Calculated properties

Co₅Ni₃ [Cmmm, #65], Mn dopant on a Co site (site 1 of 3), 1 out of 20; DFT-PBEsol; electronic DOS in a window of about ±0.4 eV centered on the Fermi energy: 1.160 states/eV per atom; DOS spin polarization near E_F: -56.50 %; net magnetic moment of the simulation cell (spin only): 41.8 Bohr magnetons; highest spin moment of any atom: 2.700 Bohr magnetons
(100)-oriented Sr₂InAs₂ surface [Cmc2₁, #36], thickness t = 8.6 Å; optB88-vdW; EA: 3.08 eV
La₄Zn₃Ga [R3̄m, #166]; r²SCAN-L; calculated band gap: 0.00 eV
Pt₃Cu₅ [R3̄m, #166], neutral Pt antisite on the Cu site (site 2 of 3), supercell of 32 atoms, under copper-rich conditions; DFT-r2SCAN; energy of formation: 0.08 eV
Hf₂Ta₃VC₆ [C2/m, #12]; DFT-HSE06; electronic DOS in a window of about ±0.4 eV centered on the Fermi energy: 0.237 states/eV per atom
CoInAgCu₂ [Cmcm, #63]; DFT-HSE06 (remark: doubtful: it includes the strain energy of another functional's geometry); energy of mixing ΔE_mix (reference states: CoAg₂Cu₂ and CoIn₂Cu₂, both in space group I4/mmm): -74.96 meV atom⁻¹
(101̄0)-oriented ZrNi₂Si surface [P6₃/mmc, #194], thickness t = 10.2 Å; BEEF-vdW; electronic DOS in a window of about ±0.2 eV centered on the Fermi energy: 0.812 states/eV per atom
(100)-oriented MgLaRhGe₂ surface [I4̄m2, #119], thickness t = 6.2 Å; DFT-PBEsol; electronic DOS in a window of about ±0.2 eV centered on the Fermi energy: 0.727 states/eV per atom
Sc4Ga2O [I4/mmm], (100) surface, 10.4 Å film; DFT-r2SCAN; electronic DOS in a window of about ±0.2 eV centered on the Fermi energy: 0.700 states/eV per atom
Ba₂CaTaO₆ [C2/m, #12]; DFT-PBEsol; lowest zone-center optical phonon frequency (negative if imaginary): 45.17 cm-1
TiFe2Ga [Fm-3m], neutral Ga vacancy, 32-atom cell; DFT-PBEsol; electronic DOS in a window of about ±0.4 eV centered on the Fermi energy: 0.807 states/eV per atom; DOS spin polarization near E_F: -55.31 %; net magnetic moment of the simulation cell (spin only): 10.48 Bohr magnetons; highest spin moment of any atom: 1.420 Bohr magnetons
TiTaV₂O₆ [R3, #146], neutral Ti antisite on the vanadium site (site 2 of 2), supercell size: 40 atoms, reference: pure elements; mBEEF (remark: doubtful: it includes the strain energy of another functional's geometry); energy of formation: -0.70 eV
RuPt₄Pd₃ [I4/mmm, #139], neutral Pd antisite on the Ru site, supercell of 32 atoms; DFT-PBEsol; electronic DOS in a window of about ±0.4 eV centered on the Fermi energy: 1.461 states/eV per atom
L10 NiPt, Si dopant on a Pt site, 1 out of 16; DFT-PBEsol; electronic DOS in a window of about ±0.4 eV centered on the Fermi energy: 1.488 states/eV per atom; DOS spin polarization near E_F: -28.20 %; net magnetic moment of the simulation cell (spin only): 12.72 Bohr magnetons; highest spin moment of any atom: 0.612 Bohr magnetons
(110)-oriented Mg₄Sc₃Ag surface [P4/mmm, #123], thickness t = 4.9 Å; HISS (remark: doubtful: it includes the strain energy of another functional's geometry); E_surf: 1.04 J/m^2
chalcopyrite CuAlSe₂, In dopant on an Al site, 1 out of 8; DFT-PBEsol; substitutional energy: 0.88 eV
(110)-oriented Co₃Pt₅ surface [P4/mmm, #123], thickness t = 5.7 Å; MEAM (force field); E_surf: 2.33 J/m^2
Sr₃In₇Ga₄ [P1̄, #2]; DFT-PBEsol; electronic DOS in a window of about ±0.4 eV centered on the Fermi energy: 0.361 states/eV per atom
TaMnNi3Rh3 [Amm2]; DFT-PBEsol; calculated band gap: 0.00 eV
CaCu₂Al, (112̄0) slab, ≈10 Å thick, Al → Sn substitution at the outermost Al sites; SCAN+rVV10; electronic DOS in a window of about ±0.2 eV centered on the Fermi energy: 0.405 states/eV per atom
CdSnO3 [R3c], (11-20) surface, 5.5 Å film; HISS+SOC; calculated band gap: 3.23 eV; vs measured: bulk CdSnO3 (perovskite): band gap 3.0 eV
(110)-oriented CuMoO₄ surface [Cmcm, #63], thickness t = 9.6 Å; DFT-PBEsol (remark: doubtful: the cells may be in different spin or electronic states, so their differences needn't come from the stated change); magnetic moment per atom: 0.15 Bohr magnetons per atom
Ca4RhAg3 [R-3m], (10-10) surface, 5.8 Å film; DFT (LDA) (remark: doubtful: it includes the strain energy of another functional's geometry); E_surf: 1.03 J/m^2
CaCu8As4 [I4/m], (101) surface, 3.6 Å film; r²SCAN+rVV10; work function φ: 4.66 eV